DFT results

crystal & symmetry & case & functional & remark & isotropic ⁶⁹Ga hyperfine coupling a [MHz] & axial ⁶⁹Ga hyperfine coupling b (A∥ = a + 2b) [MHz] \\
\hline
GaN & - & N on the Ga site, charge +3, spin 1/2, about Cs symmetry, nucleus: Ga with 4 N at 1.94 to 1.96 Å, 4.73 Å from the atom with the most spin, mean of 2 alike & HSE & the isotropic part lacks core polarization & 2.35 & 2.19 \\
beta-Ga2O3 & C2/m & Mg incorporated on the Ga sublattice, charge +1, spin 1, on the Ga site with 6 O at a mean 2.00 Å, about C1 symmetry, nucleus: Ga with 4 O at 1.81 to 1.90 Å, 4.58 Å from the atom with the most spin & PBEsol on HSE06 geometries & the isotropic part lacks core polarization & -24.7 & -0.57 \\